Simulation summary

According to r²SCAN, an In atom (bonded to 5 O; 3.37 Å from the defect) at an O vacancy holding one H (charge -1; as H on metal; the missing O was bonded to 3 In; nearest metals In at 1.7 Å, In at 1.9 Å, In at 2.2 Å, In at 3.3 Å and In at 3.7 Å) in amorphous oxide of In and Zn in the atomic ratio 2:1 (remark: not checked against measurements; a learned potential made the glass; it may ionize in a larger cell; metals trap two of the electrons, and in HSE06 such forms are almost never as stable as charge +1; without the cell's charged background, about 0.2 eV higher per unit of positive charge; with the core hole its sign may differ) has an In 1s binding energy shift in the initial-state approximation, relative to the In mean in the pristine film of 0.26 eV and a defect-induced initial-state shift in the In 1s binding energy of the same atom of 0.25 eV.

According to LAK ΔSCF on r2SCAN geometries, a Ga atom (neighbours O at 1.82, 1.83 and 1.86 Å; H at 1.64 Å; nearest metal Ga at 3.01 Å; 1.64 Å from the defect) at an O vacancy holding two H (charge +2; as one H on metal and a hydroxyl; the missing O was bonded to 1 In and 2 Ga; nearest metals Ga at 1.9 Å, In at 1.9 Å, Ga at 3.1 Å, Ga at 3.2 Å and Ga at 3.6 Å) in amorphous indium gallium zinc oxide with an atomic ratio of In:Ga:Zn = 2:3:1 (remark: not checked against measurements; a learned potential made the glass; includes a lasting rearrangement of the glass; without the cell's charged background, about 0.2 eV higher per unit of positive charge) has an EB(Ga 2p) − ⟨EB(Ga 2p, defect-free film)⟩ of 0.33 eV.